Calculated properties

YAG (Y<sub>3</sub>Al<sub>5</sub>O<sub>12</sub>), substitutional Re impurity at the Y site, Δμ<sub>i</sub> = 0 for all elements, relative to the elemental phases / HSE06 (remark: a hybrid suits this metal reservoir poorly; not checked against measurements) / formation energy with the Fermi level at midgap: 8.98 eV / defect charge state q (E<sub>F</sub> at midgap): 1 e / formation energy (charge +3, Fermi level at VBM): 1.98 eV / formation energy (charge +2, Fermi level at VBM): 3.27 eV / formation energy (charge +1, Fermi level at VBM): 5.84 eV / formation energy (charge 0, Fermi level at VBM): 9.79 eV
monoclinic HfO2 (P21/c), C on O's site next to Sc on Hf's site, charge +1, spin 1, on the O site with 3 Hf at a mean 2.08 Å, about C1 symmetry, nucleus: Sc with 6 O at 2.06 to 2.19 Å and 1 C at 2.31 Å, part of the defect, 2.31 Å from the atom with the most spin / PBEsol on HSE06 geometries (remark: transition-metal guests' couplings missed their lab check; the ground state is unsure) / a<sub>iso</sub>(⁴⁵Sc): 5.67 MHz / b(⁴⁵Sc) (where A<sub>∥</sub> = a + 2b): 7.43 MHz
gaseous MgCp2(NH3), name: amminebis(cyclopentadienyl)magnesium / G0W0@ωB97X-D3(BJ)//ωB97X-D3(BJ) (remark: not checked against measurements) / binding energy of occupied level 8, counted from the highest, with levels of like energy grouped: 12.9 eV / binding energy of occupied level 9, counted from the highest, with levels of like energy grouped: 13.1 eV / binding energy of occupied level 10, counted from the highest, with levels of like energy grouped: 13.8 eV / binding energy of occupied level 11, counted from the highest, with levels of like energy grouped: 16.9 eV / binding energy of occupied level 12, counted from the highest, with levels of like energy grouped: 17.3 eV / binding energy of occupied level 13, counted from the highest, with levels of like energy grouped: 17.6 eV
AlN (aluminum nitride), substitutional Tc impurity at the Al site, charge -2, spin 2, about Cs symmetry, nucleus: Al with 4 N at 1.87 to 1.90 Å, 5.09 Å from the atom with the most spin, mean of 2 alike / r2SCAN on HSE06 geometries (remark: the sign means little, as η is near 1) / ²⁷Al nuclear quadrupole coupling constant (NQCC): -2.12 MHz
non-crystalline GeS<sub>2</sub>, reaction S-S + HCl → S-Cl + H-S of one molecule with one S-S bond, typical-bond average, N = 2 / r2SCAN on r2SCAN+rVV10 geometries (remark: barely checked against measurements; a learned potential made the glass; probably about 0.2 eV too low, to judge by coupled cluster on molecules; many such bonds gave no path; the molecule may have easier ways to react) / E<sub>TS</sub> (vs. free gas + empty glass): 1.71 eV / E<sub>a</sub> (from the molecule's lowest state next to the bond): 1.72 eV
gas-phase dissociation MgCpPh⁺ → MgCp + Ph⁺ / ωB97M-V//ωB97X-D3(BJ) (remark: not checked against measurements) / energy of dissociation at 0 K: 3.56 eV
Si-for-C substitution in the near-interface region of the SiO<sub>2</sub>/4H-SiC(1-100) stack, 0.7 Å into the 4H-SiC from interface 1, at a site bonded to 4 Si, Fermi level at the VBM of 4H-SiC, against Si and graphite / HSE06 (remark: one site in one model; includes a wider rearrangement of the stack; a charge may be bound only by the small cell; not checked against measurements) / E<sub>f</sub> (q = 0): 3.52 eV
Si(100)-(2×1), with one H on each dimer atom, band of the Si-H stretch of SiH bonded to three Si (one mode per cell) at the reacting site before the step Si-H* + SiPh(OMe)3 → Si-SiPh(OMe)2* + MeOH, 1.2 nm² cell / r2SCAN+rVV10 (remark: not checked against measurements) / IR intensity per cell from the dynamic dipole normal to the surface: 18 km/mol
added chlorine atom in amorphous Ru<sub>80</sub>P<sub>20</sub>, avg. across cells / r²SCAN (remark: not checked against measurements; a learned potential made the glass) / ΔZPE of the permeation activation energy, from gas-phase Cl<sub>2</sub>: 0.03 eV
isolated Co(ads) on biaxially strained Rh(111) (ε = −3%, compressive) / transition-state theory on r2SCAN+rVV10 with PBEsol's prefactor (remark: not checked against measurements; the slab's magnetism may be an artefact; only a scale, as the barrier is under 3 kT) / hopping rate per path in the easiest direction at 250 °C: 2.1e+11 s⁻¹ / hopping rate per path in the easiest direction at 400 °C: 3.7e+11 s⁻¹
reaction intermediate of Co(CH<sub>2</sub>CHCH<sub>2</sub>)(CO)<sub>3</sub> + Al(CH<sub>3</sub>)<sub>3</sub> → Co(CH<sub>3</sub>)(CO)<sub>3</sub> + Al(CH<sub>2</sub>CHCH<sub>2</sub>)(CH<sub>3</sub>)<sub>2</sub> (ligand exchange, gas phase), on the singlet surface, new bonds made with the old ones still present / ωB97X-D3(BJ) / length of the Co–C bond that is cleaved in the reaction: 2.02 angstrom / Mayer bond order for the cobalt–carbon bond that undergoes cleavage in the reaction: 0.94 / length of the Al–C bond that is cleaved in the reaction: 2.00 angstrom / Mayer bond order for the aluminum–carbon bond that undergoes cleavage in the reaction: 0.89 / r(Co–C) for the bond made in the reaction: 2.39 angstrom / MBO of the Co–C bond that forms in the reaction: 0.24
interstitial H near the SiO<sub>2</sub>/Si(111) interface, 0.8 Å deep in the amorphous SiO<sub>2</sub> measured from interface #2, number of bonds: 1 to O for charge +1 e, 1 to Si for charge -1 e / TASK (remark: one site in one model; a metastable level in HSE06; its rebonding leaves an atom further out short of a bond; the same calculation in HSE06 missed its lab check) / thermodynamic charge-state transition energy (+1/0) from the top of the silicon valence band: 0.17 eV / thermodynamic charge-state transition energy (0/-1) from the top of the silicon valence band: 0.44 eV
rutile GeO2 (P42/mnm), N on O's site next to a vacancy of O, charge +1, nearly C2v symmetry, atom: the defect's N, with 3 Ge as neighbours / r²SCAN / on-site force constant along the stiffest axis (all other atoms fixed): 40.9 eV/Å² / self-force constant along the middle principal axis with the rest of the lattice frozen: 24.8 eV/Å² / smallest eigenvalue of the on-site force-constant matrix with all other atoms held fixed: 6.95 eV/Å²
GaN(0001), with OH on three in four of the top Ga atoms and H2O on the rest, C atom (in C5H16NSi, which has no bond to the surface; bonded to 3 H and Si; C-Si 1.87 Å) of reacted SiMe3(NMe2) (turned into C5H16NSi (with H from the slab, with no bond to the surface)), coverage 0.95 per nm² / HSE06 ΔSCF on r2SCAN+rVV10 geometries (remark: not checked against measurements; the slab has an unscreened polarization field; the surface is metastable, as it has a lower form; other products may be lower) / XPS chemical shift of C 1s with respect to C bonded to 3 H and one Si in gaseous (dimethylamino)trimethylsilane: 1.14 eV
(Y, W) co-doped monoclinic HfO<sub>2</sub> (P21/c) with 6.25% Y and 3.12% W on the cation sites, zero external stress, random alloy modelled by one Hf<sub>29</sub>Y<sub>2</sub>WO<sub>64</sub> SQS / r²SCAN (remark: not checked against measurements) / relative energy with respect to the ferroelectric Pca2_1 phase: -52.3 meV per formula unit
V_N–F complex near the SiO<sub>2</sub>/polar GaN interface, 5.9 Å into the GaN from its (000-1) nitrogen-face interface with SiO<sub>2</sub> (interface 2) / HISS (remark: one site in one model; not checked against measurements) / fluorine binding energy (positive when bound, relative to the free atom) for a charge-conserving reaction at q = +2: 6.49 eV / fluorine binding energy (positive when bound, relative to the free atom) for a charge-conserving reaction at q = +1: 3.84 eV / fluorine binding energy (positive when bound, relative to the free atom) for a charge-conserving reaction at q = 0: 4.42 eV / energy gain on capture of a neutral F atom from vacuum (Fermi level at the centre of the GaN gap, positive if exothermic): 5.23 eV / energy gain on capture of a neutral F atom from vacuum (Fermi level at the GaN conduction-band minimum, positive if exothermic): 3.96 eV
amorphous Ga-Zn oxide (Ga:Zn = 1:5), Zn atom (bonded to 4 O; 2.45 Å from the defect) at interstitial H (charge +1; as a hydroxyl; nearest metals Zn at 2.4 Å, Zn at 2.5 Å, Zn at 2.6 Å, Zn at 2.8 Å and Zn at 2.8 Å) / LAK on r2SCAN geometries (remark: such values missed their lab check; a learned potential made the glass) / ⁶⁷Zn quadrupolar coupling constant C_Q: 17.5 MHz
gaseous MoCl3F / ωB97M-V//ωB97X-D3(BJ) (remark: the singlet is spin-contaminated, so the true gap may be twice this) / ΔE<sub>ST</sub> (singlet minus triplet): 34.8 kJ mol⁻¹
amorphous In-Ga-O with In:Ga = 1:5, Ga atom (bonded to 4 O; 3.98 Å from the defect) at an O vacancy (charge +2; the missing O was bonded to 3 Ga; nearest metals Ga at 2.2 Å, Ga at 2.6 Å, Ga at 2.9 Å, Ga at 3.1 Å and Ga at 3.1 Å) / r²SCAN (remark: not checked against measurements; a learned potential made the glass; without the cell's charged background, about 0.2 eV higher per unit of positive charge; with the core hole its sign may differ) / initial-state chemical shift of the Ga 1s binding energy from its mean in the defect-free film: 0.25 eV / initial-state chemical shift of the Ga 1s XPS binding energy from the same atom's defect-free value: 0.10 eV
Cu (Fm-3m), periodically ordered alloy containing 1 Bi_Cu per 16 Cu lattice sites, Cu<sub>15</sub>Bi, neutral, Im-3m symmetry / r²SCAN (remark: good to about 1 Å³) / volume difference from the pure host crystal per bismuth atom: 16.4 Å3
bare anatase TiO<sub>2</sub>(101), reaction Sn(NMe2)4 → Sn(NMe2)3* + NMe2* (dissociative adsorption), lateral cell size 1.16 nm² / r2SCAN+rVV10 (remark: not checked against measurements) / ΔE<sub>ads</sub> of the pre-reaction complex (negative when bound): -2.58 eV / energy of reaction from isolated reactants to product: -2.48 eV / ΔE from isolated reactants to the product in its lowest-energy configuration found: -2.91 eV
Ni<sub>2</sub>Si (nickel silicide) (Pnma), substitutional Ge impurity at the Ni site, energetically preferred site among the inequivalent ones / RPBE on r2SCAN geometries (remark: not checked against measurements) / solution energy of Ge relative to bulk Ge and bulk Ni: 2.47 eV
β-Si<sub>3</sub>N<sub>4</sub>, Rh at an interstitial site, charge -2, spin 1/2, about C3h symmetry, nucleus: N with 3 Si at 1.73 to 1.78 Å and 1 Rh at 2.55 Å, 2.55 Å from the atom with the most spin, mean of 3 alike / DD-PBE0 on HSE06 geometries (remark: this charge is never the stable one) / a<sub>iso</sub>(¹⁴N): 16.2 MHz / nitrogen-14 anisotropic hyperfine parameter (A∥ − a)/2: 2.72 MHz / quadrupolar coupling constant C<sub>Q</sub> for nitrogen-14: -1.67 MHz / ∫(ρ↑ − ρ↓) dV over the atom's Voronoi cell: 0.056 electrons
H in place of one Si atom 0.5 Å below the Si-terminated tetragonal MoSi2(112) surface, H sits at the side of the vacancy, whose formation is included / rev-vdW-DF2 / signed vertical distance of H above the clean slab's top atoms: 0.21 angstrom / H offset from the lattice site: 1.61 angstrom / nearest H–Si separation: 1.70 angstrom / nearest H–Mo separation: 1.91 angstrom / atoms-in-molecules (AIM) charge of hydrogen: -0.49 e / maximum host-atom displacement: 0.15 angstrom
W_Hf near the interface of monolayer WS<sub>2</sub> capped with amorphous HfO<sub>2</sub>, d = 2.8 Å from interface 1 into a-HfO<sub>2</sub>, local coordination 6 × O / r2SCAN+rVV10 (remark: one site in one model; shallow levels aren't counted) / stable net charge for a Fermi energy anywhere between the band edges of the WS<sub>2</sub> monolayer: 2 e
interstitial O in amorphous Ga-Zn oxide (Ga:Zn = 1:2), at a site where it rests at charge 0 as a peroxide ion, with O bonded to Ga at 1.94 Å, Ga at 1.94 Å, and O bonded to Zn at 2.05 Å, Zn at 2.06 Å / DD-PBE0 (remark: a learned potential made the glass; not checked against measurements, and a related check on crystals missed; a single hole may be bound too weakly; one site in one model) / (0/-) CTL below the CBM: 1.73 eV / (0/-) CTL above the VBM: 2.28 eV
bare TiC(100) surface, ordered monolayer of the phosphonic acid C8H19O3P (R-PO(OH)2 → RPO3H* + ½ H2, R = octyl) / r2SCAN+rVV10 on rev-vdW-DF2 geometries (remark: this kind of calculation missed its lab check) / SAM packing density with the lowest energy per adsorbate (3.06 vs 3.57 vs 4.29): 3.57 molecules/nm²
the reaction Ru(OH)* → Ru* + OH* on Al/Ru-terminated RuAl(110) / harmonic transition-state theory on optB88-vdW//rev-vdW-DF2 (remark: the same calculation in rev-vdW-DF2 missed its lab check on barriers) / base-10 logarithm of the forward reaction rate constant in s⁻¹ at 200 °C: 6.5 / base-10 logarithm of the forward reaction rate constant in s⁻¹ at 300 °C: 7.4 / base-10 logarithm of the forward reaction rate constant in s⁻¹ at 400 °C: 8.1 / log10(k<sub>rev</sub>/s⁻¹) at 300 °C, per site at unit coverages: 8.6
O_i near the a-HfO<sub>2</sub>/a-InGaZnO<sub>4</sub> interface, 5.5 Å from interface 2 in a-HfO<sub>2</sub>, coordinated by 2 Hf and 1 O in the +2 charge state and by 3 Hf in the -2 charge state / HSE06 (remark: one site in one model; the defect moves or rebonds away from this site; this method missed its lab check; includes rebonding) / mass-weighted atomic displacement on charge capture or emission, ΔQ (+2/0): 15.8 amu^½ Å
α-quartz SiO<sub>2</sub> (P3<sub>2</sub>21), substitutional B impurity at the Si site complexed with a substitutional S impurity at the O site, charge 0, spin 1/2, about C1 symmetry, nucleus: O with 2 Si at 1.61 Å, 3.02 Å from the atom with the most spin / HSE06 / ¹⁷O hyperfine coupling (A<sub>xx</sub> + A<sub>yy</sub> + A<sub>zz</sub>)/3: -7.56 MHz / uniaxial hyperfine constant b of the oxygen-17 nucleus (A∥ = a + 2b): -2.22 MHz / quadrupolar coupling constant χ of oxygen-17: -5.37 MHz / η: 0.17 / ∫(ρ↑ − ρ↓) dV over the atom's Voronoi cell: 0.016 electrons / local s-channel spin population (PAW-sphere projection): 0.001 electrons
oxygen vacancy in amorphous aluminum–tin–zinc oxide (Al:Sn:Zn atomic ratio 1:2:4), averaged over sites / DD-PBE0 (remark: a learned potential made the glass; not checked against measurements) / lowest single-hop vacancy migration barrier, charge +2: 0.68 eV
rhombohedral LaAlO<sub>3</sub>, substitutional F impurity at the O site complexed with a missing Al atom, lowest-energy configuration for each charge state / DD-r2SCAN (remark: rough, as the host's stress is far from linear; not checked against measurements) / lowest principal value of the force dipole tensor at defect charge q = -2, Fermi level at the top of the valence band (positive when it dilates the crystal): 6.6 eV / intermediate principal double-force moment of the defect (elastic dipole, positive = expansive), charge -2, Fermi level at the top of the valence band: 9.2 eV / largest elastic dipole eigenvalue at charge -2, Fermi energy at the valence-band maximum (positive if the lattice expands): 10.7 eV